DFT results

Formula	Case	Theory	Remark	ΔBE(P 2p) vs. defect-free bulk [eV]	Initial-state term of ΔE_B(P 2p) (defective minus perfect crystal) [eV]	Core-hole screening component of the phosphorus 2p XPS chemical shift vs. the defect-free crystal [eV]
zinc-blende indium monophosphide	hydrogen interstitial neighboring a magnesium-for-indium substitution (H_i–Mg_In), charge 0, atom: P with 1 Mg at 2.45 Å and 3 In at 2.54 to 2.55 Å, 2.4 Å from the defect	r2SCAN ΔSCF	such values missed their lab check, which had only other elements; one k-point can split like atoms by about 0.3 eV	-0.29	-0.40	0.11